Calculated properties

- MgNi3Rh3P4 [P-6m2], (20-21) surface: r2SCAN meta-GGA r²SCAN adsorption energy E_ads of molecularly adsorbed CH4 -0.11 eV
- SrZr3N4 [I4/mmm], (100) surface: r2SCAN meta-GGA r²SCAN adsorption energy E_ads of molecularly adsorbed CH4 -0.12 eV
- NaAu2Zn3 [P6/mmm], (10-10) surface: r2SCAN meta-GGA r²SCAN adsorption energy E_ads of molecularly adsorbed CH4 -0.09 eV
- CsGaTe2 [C2/c], (010) surface: r2SCAN meta-GGA r²SCAN adsorption energy E_ads of molecularly adsorbed CH4 -0.08 eV
- orthorhombic Mn3Ni5 [No. 65], (221) surface plane: r2SCAN meta-GGA r²SCAN adsorption energy E_ads of molecularly adsorbed CH4 -0.07 eV
- zinc-blende ZnS [No. 216], (110) surface plane: r2SCAN meta-GGA r²SCAN adsorption energy E_ads of molecularly adsorbed CH4 -0.10 eV
- cubic NbO [No. 221], (100) surface plane: r2SCAN meta-GGA r²SCAN adsorption energy E_ads of molecularly adsorbed CH4 -0.06 eV
- monoclinic Sr3CuZn3 [No. 12], (20-1) surface plane: r2SCAN meta-GGA r²SCAN adsorption energy E_ads of molecularly adsorbed CH4 -0.10 eV